Computed values

silicon(IV) oxide (P6$_{3}$22), germanium-for-silicon substitution, 1 out of 12 | PBE+D3 | ΔE$_{sub}$: 3.83 eV
ordered Ge$_{0.5}$Sn$_{0.5}$O$_{2}$ (Cmmm), chlorine-for-oxygen substitution (next to 2 Ge and 1 Sn), 1 out of 16 | DFT-PBEsol | ΔE$_{sub}$: 3.28 eV
Ca1 Cu1 P1 (P6$_{3}$/mmc), silicon-for-phosphorus substitution, 1 out of 8 | DFT (r2SCAN) | ΔE$_{sub}$: 1.63 eV
B1 In1 P2 (R3m), lead-for-indium substitution, 1 out of 7 | DFT-PBEsol | ΔE$_{sub}$: 1.45 eV
S2 Sn1 Te2 Ti1 (P3m1), gallium-for-tin substitution, 1 out of 4 | PET-OMat-S (machine-learned potential) (remark: doubtful: it includes the strain energy of another functional's geometry) | ΔE$_{sub}$: -0.45 eV
MoSeTe (P-6m2), V substituting for Mo (next to 6 Se), 1 in 8 | PET-OMAD-S (machine-learned potential) (remark: doubtful: it includes the strain energy of another functional's geometry) | ΔE$_{sub}$: -0.42 eV
WMoO6 (P4mm), Ta substituting for Mo, 1 in 4 | WC (remark: doubtful: it includes the strain energy of another functional's geometry) | ΔE$_{sub}$: -1.66 eV
Co1 Cu1 In1 Sb1 (Pmn2$_{1}$), magnesium-for-indium substitution, 1 out of 8 | DFT (r2SCAN) (remark: doubtful: it includes the strain energy of another functional's geometry) | ΔE$_{sub}$: 0.18 eV
Ge2 O6 Sn1 (C2), bismuth-for-tin substitution, 1 out of 4 | PET-OMat-S (machine-learned potential) | ΔE$_{sub}$: 2.17 eV
C15 NbCr$_{2}$, tungsten-for-niobium substitution, 1 out of 8 | RPBE (remark: doubtful: it includes the strain energy of another functional's geometry) | ΔE$_{sub}$: 0.39 eV
HfZrTiN3 (P3m1), Bi substituting for Ti, 1 in 4 | DFT-PBEsol | ΔE$_{sub}$: 8.09 eV
Ga3Al3AsSb5 (P1), Se substituting for Sb (site 3 of 5), 1 in 10 | DFT-PBE (remark: doubtful: it includes the strain energy of another functional's geometry) | ΔE$_{sub}$: -0.43 eV